Computed values

cubic barium strontium oxide (Ba₃SrO₄) (Pm3̄m); r2SCAN; density: 5.74 g/cm³; energy above competing phases: 36 meV/atom; cohesive energy: 5.19 eV/atom
rocksalt gallium(III) nitride; r2SCAN; density: 7.42 g/cm³; cohesive energy: 3.99 eV/atom; vs measured: GaN (P63mc): cohesive energy = 4.56 eV per atom; GaN (wurtzite, P63mc): density = 6.095 g/cm³ (300 K)